Simulation summary

Ga$_{3}$NPSb (Imm2) by r2SCAN+D3(BJ)-ATM → average volume per atom 19.1 Å³ per atom
ordered KCaP$_{0.5}$As$_{0.5}$ (P4mm), Si$_\text{As}$ center, substitution level 1/4 by r2SCAN meta-GGA → net spin magnetization integrated over the cell 1 Bohr magnetons